Calculated properties

α-cristobalite SiO2(101) with 4.9 single silanols per nm², reaction O-H* + Sb(OEt)3 → O-Sb(OEt)2* + EtOH (first ligand exchange), 1.63 nm² cell by transition-state theory on rev-vdW-DF2//r²SCAN+rVV10 (remark: r2SCAN+rVV10 missed its lab check on barriers; a lower path may exist) -> log10[k(100 °C)/s⁻¹], starting from the adsorbed state 6.5, log10[k(200 °C)/s⁻¹], starting from the adsorbed state 7.7, log10[k(300 °C)/s⁻¹], starting from the adsorbed state 8.6, log10[k(400 °C)/s⁻¹], starting from the adsorbed state 9.2
the aqueous equilibrium [Cu(H2O)6]²⁺ + C7H5N2⁻ ⇌ [Cu(C7H6N2)(OH)(H2O)4]⁺ + H2O, ligand, in any protonation state: benzimidazole by ωB97M-V/SMD//B3LYP-D4 with no outer waters (remark: this method missed its lab check; the method's mean absolute error on like measurements is 8.1 log units) -> log₁₀ K$_{bind}$ (25 °C) 15.0, standard Gibbs energy of reaction (Δ$_r$G°) at 25 °C -85.4 kJ/mol
vitreous Si$_2$N$_2$O, reaction Si-O + HCl → Si-Cl + H-O of one molecule with one Si-O bond, mean over 3 typical bonds by rev-vdW-DF2 on r²SCAN+rVV10 geometries (remark: the same calculation in r2SCAN+rVV10 missed its lab check on reaction energies; a learned potential made the glass; many such bonds gave no path; at some sites the attacked bond doesn't fully break) -> energy of reaction from the separated gas molecule and glass, negative when energetically favored 1.37 eV
isolated neutral Cl–Ni atom pair, lowest electronic state found, relative to the separate atoms by scalar-relativistic PBE0 (remark: not checked against measurements) -> interaction energy at a separation of 1.1 Å 35.21 eV, interaction energy at a separation of 1.2 Å 21.17 eV, interaction energy at a separation of 1.3 Å 11.94 eV, interaction energy at a separation of 1.4 Å 5.859 eV, interaction energy at a separation of 1.5 Å 1.896 eV, interaction energy at a separation of 1.6 Å -0.629 eV
electron-induced loss of a singly charged chlorine cation from gas-phase VOCl$_2$ leaving neutral VOCl and 2 free electrons by ωB97M-V//ωB97X-D3(BJ) (remark: not checked against measurements) -> thermochemical reaction threshold ΔE(0 K) 16.88 eV
short-circuited Ag(001)/KNbO$_3$(001)/Ag(001) capacitor with a tetragonal P4mm film, 16 cation planes thick, ending in NbO2 below and KO above, fcc Ag strained to fit the film, abrupt single-domain model, polarized toward the top interface by PBEsol on r²SCAN+rVV10 geometries (remark: the same calculation in HSE06 missed its lab check; sensitive to the k-mesh; carriers spilled into the film in r2SCAN+rVV10, so barriers and fields reflect a pinned band edge, not the interface) -> Φ$_n$ (P pointing away from the interface) -0.60 eV, φ$_{Bn}$ at the interface where P points from the film into the electrode 0.56 eV, hole barrier height for polarization directed away from the interface 2.16 eV, hole barrier height for polarization directed toward the interface 0.99 eV
amorphous InGaZnO$_4$ with a low mass density of 5.53 g cm⁻³, O atom (neighbours Ga at 1.85 Å (which has 4 O), In at 2.07 Å (4 O), In at 2.16 Å (5 O); 2.84 Å from the defect) at an O vacancy (charge +2; the missing O was bonded to 1 In, 1 Ga and 1 Zn; nearest metals Ga at 1.8 Å, Zn at 1.8 Å, In at 2.2 Å, Zn at 2.8 Å and Zn at 3.3 Å) by LAK with a full core hole on r²SCAN geometries (remark: such values missed their lab check; a learned potential made the glass) -> O K-edge XANES onset shift (same atom, with defect minus without) -0.44 eV, O K-edge XAS spectral centroid relative to that of the same atom in the absence of the defect 0.07 eV
TiBr$_4$ + SiF$_2$ → Ti(SiBrF$_2$)Br$_3$ (insertion, gas phase) by ωB97M-V on a saddle from the learned potential OrbMol-v2 (remark: not checked against measurements; DFT didn't confirm this saddle) -> relative electronic energy of the singlet TS for step 1 of 2 (separated reactants taken as zero) -2.4 kJ/mol, relative electronic energy of the singlet TS for step 2 of 2 (separated reactants taken as zero) -39.9 kJ/mol
Si(100)-(2×1):H with one H per dimer atom, reaction MoO2Cl2 → MoO2Cl* + Cl* (opening one of the surface's Si-Si bonds), 1.18 nm² cell by r²SCAN+rVV10 (remark: this method missed its lab check on barriers; a lower path may exist; a lower, reacted state exists; a spin crossing wasn't calculated; other bonds change too) -> barrier height measured from the adsorbed state 1.19 eV
(0001) face of ruthenium with 25% of its hcp hollows filled by oxygen in a 2×2 superstructure by RPBE on r²SCAN+rVV10 geometries -> WF 5.0 eV
molybdenum at the [1-10] tilt Σ11 (113) symmetric coincidence-site-lattice grain boundary in FCC Cu, one solute atom per 0.85 nm² by DFT (r2SCAN) (remark: not checked against measurements) -> energy change on moving the solute from a substitutional site in bulk Cu to the free-surface site where cleavage leaves it 0.40 eV
Ag single atom on pristine 1H-phase WSe$_2$ monolayer, free-standing by rev-vdW-DF2 on r²SCAN+rVV10 geometries (remark: not checked against measurements) -> out-of-plane migration barrier through the layer from the landing site 4.74 eV
third transition state of the Y-O cleavage reaction in the aqueous etching of Y$_2$O$_3$ by HF (modeled with the Y(OH)F(H$_2$O)-OY(OH)$_2$(H$_2$O) cluster), 3 further explicit waters, etchant at 1 mol/L, a path on which the metal first binds the new group; at this point: Y-O breaks by B3LYP-D4/C-PCM -> Y–O distance to the leaving group 2.877 Å, imag. freq. (abs. value) 105 cm^-1
Ru/o-Hf$_{0.5}$Zr$_{0.5}$O$_2$/Ru stack in short circuit ((111)-oriented Pca2_1 film, (0001)-oriented metal), 6 cation planes thick, ordered alloy, hcp Ru strained to fit the film, abrupt single-domain model, polarization counted from cubic fluorite, with 1/2 O removed and 1/2 F added for each outermost cation at its top interface, at the top electrode by PBEsol with a finer k-mesh on r²SCAN+rVV10 geometries (remark: the same calculation in r2SCAN+rVV10 missed its lab check; includes any change in the interface's bonding) -> change in the interfacial barrier E$_C$ − E$_F$ on ferroelectric switching (P away from minus toward the electrode) -0.26 eV
[MoF$_3$(OH)(H$_2$O)$_2$] dissolved in water, distorted octahedral, triplet by ωB97M-V/SMD//B3LYP-D4 with no outer waters -> lowest Mo–F Wiberg bond index 0.56, WBI_max(Mo–F) 0.62, Wiberg index for the molybdenum–hydroxide bond 0.96, min. Mo–O(aqua) Wiberg bond order (WBO) 0.24, greatest Mo–O$_w$ Wiberg index among the water ligands 0.30
Σ99 (771)[1-10] symmetric tilt grain boundary in fcc Au by PBEsol+SOC + Landauer transport (remark: the same calculation in r2SCAN missed its lab check; a lower structure may exist; may depend on the cell's size) -> resistance-area product 0.121 fΩ m², average electron reflection coefficient 9.79 %, areal Landauer conductance 0.8075 ×10¹⁵ S/m²
gaseous RuH2(CO)4, name: tetracarbonyldihydridoruthenium by binary-encounter-Bethe (BEB) theory on Hartree-Fock orbitals with an ωB97M-V threshold (remark: not checked against measurements; Hartree-Fock's electronic state may differ from DFT's) -> peak electron-impact total ionization cross section (TICS) 15.3 Å², energy of the electron-impact ionisation cross-section maximum 93 eV
unsupported 6-cation-layer Hf$_{0.5}$Zr$_{0.5}$O$_2$ (100) slab cleaved from the monoclinic P21/c phase, Hf and Zr in alternate planes, at -1.5% biaxial strain, bare by one-shot HSE06 on r²SCAN+rVV10 orbitals and geometries (remark: not checked against measurements) -> surface energy γ (mean of both faces, relative to the equally strained crystal) 1.8 J/m^2, total energy minus that of the strain-free bulk P21/c structure 509.1 meV per cation, E$_{rel}$ of the parent bulk at equal strain (ref. unstrained bulk m-phase, P21/c) 20.4 meV per cation
hexagonal SiC [P6$_3$mc, No. 186], silicon recoil atom, 4H polytype, on one of the polytype's inequivalent sites, bonded to 4 C, 192-atom cell at 0 K, kicked about 3° off [10-10], 17° from pointing at a bonded neighbour, on a line that passes 0.5 Å from the C atom 1.8 Å ahead by r²SCAN molecular dynamics (remark: not checked against measurements; from the kinematics of one head-on collision with a free atom) -> lowest H ion impact energy that can deliver the threshold recoil for any residual damage 177 eV, lowest He ion impact energy that can deliver the threshold recoil for any residual damage 54.3 eV, lowest B ion impact energy that can deliver the threshold recoil for any residual damage 29.5 eV, lowest F ion impact energy that can deliver the threshold recoil for any residual damage 24.6 eV, lowest Ar ion impact energy that can deliver the threshold recoil for any residual damage 24.4 eV, lowest As ion impact energy that can deliver the threshold recoil for any residual damage 29.9 eV
amorphous TiO$_2$ surface with an OH density of 4.1 nm⁻², reaction O-[C3H9Si]* + Hf(NMe2)4 → O-Hf(NMe2)3* + [C3H9Si]NMe2 (Hf(NMe2)4 = tetrakis(dimethylamido)hafnium) at a full inhibitor layer of (dimethylamino)trimethylsilane (bound by SiMe3(NMe2) + H* → SiC3H9* + C2H7N; 3.4 per nm²), less one molecule per cell,, 1.46 nm² cell, gas at 10 Pa by transition-state theory on optB88-vdW//r²SCAN+rVV10 (remark: not checked against measurements; an unconfirmed saddle; one patch of a glass that a learned potential made; with estimated vibrations) -> log10 of the surface reaction rate constant relative to the adsorbed state, k in s⁻¹, T = 250 °C -10.2
R3m InGaZnO$_4$ with 11.1% of the Ga atoms replaced by Zr (1.4×10²¹ cm⁻³), crystal with Ga and Zn in separate layers, periodic array of neutral dopants, at the undoped r2SCAN lattice, no spin-orbit coupling by TASK on r²SCAN geometries (remark: not checked against measurements) -> penetration of the Fermi level into the conduction band of the impurity-free host with as many electrons in a uniform positive background 1.262 eV
ion-pair production in the gas phase (e + Rh(CO)(NO) → CO⁺ + Rh(NO)⁻ + e) by ωB97M-V//ωB97X-D3(BJ) (remark: not checked against measurements) -> thermochemical reaction threshold ΔE(0 K) 15.13 eV
amorphous Al$_2$O$_3$ surface with an OH density of 7.2 nm⁻², reaction [C2F3O2]* + MoO2Cl2 → Cl* + [C2F3O2]MoO2Cl* at a full inhibitor layer of CF3COOH (bound by CF3COOH + OH* → C2O2F3* + H2O; 3.6 per nm²), 1.11 nm² cell, gas at 10 Pa by transition-state theory on ωB97M-V//r²SCAN+rVV10 (remark: not checked against measurements; one patch of a glass that a learned potential made; the slab has a lower form; with estimated vibrations) -> log10 of the surface reaction rate constant relative to the adsorbed state, k in s⁻¹, T = 400 °C 2.6
Pca21 Sr:ZrO$_2$ (6.25% Sr on the cation sublattice, 3.12% compensating V_O on the O sublattice, dopants filling adjacent (001) cation planes in sequence), stress-free, Zr30Sr2O62 cell, uniform polarization reversal through the tetragonal structure by r²SCAN+rVV10 (remark: not checked against measurements; the reversed state isn't stable) -> barrier to the t-phase 9.2 meV per formula unit